Computed values

Crystal  System  Method  Remark  Result
atomic O adsorbed on α-quartz SiO2(0001) with 9.7 F per nm²  coverage of 0.70 × 10¹⁴ cm⁻²  r²SCAN+rVV10  not checked against measurements; a bond of the surface opens  adsorption energy, negative when adsorption is favourable -1.02 eV; adsorption energy relative to ½ O2 1.81 eV
HCOOH on Si(111) terminated by one H atom per surface Si atom  intact molecule, surface coverage 0.87 nm^-2  HSE06-D3//r²SCAN+rVV10  not checked against measurements  adsorption energy, negative when adsorption is favourable -0.20 eV
hexafluoroacetylacetone (enol) adsorbed on amorphous Al2O3 with 7.2 OH per nm²  intact molecule, surface coverage 0.90 nm^-2  rev-vdW-DF2//r²SCAN+rVV10  not checked against measurements; one small patch, and a learned potential made the glass; the surface is metastable, as it has a lower form  adsorption energy, negative when adsorption is favourable -1.18 eV
W(NtBu)2(NMe2)2 adsorbed on amorphous HfO2 with 6.7 OH per nm²  coverage 0.42 per nm², intact  ωB97M-V//r²SCAN+rVV10  not checked against measurements; one small patch, and a learned potential made the glass; at best metastable, as a reacted form is lower in r2SCAN+rVV10  adsorption energy, negative when adsorption is favourable -1.77 eV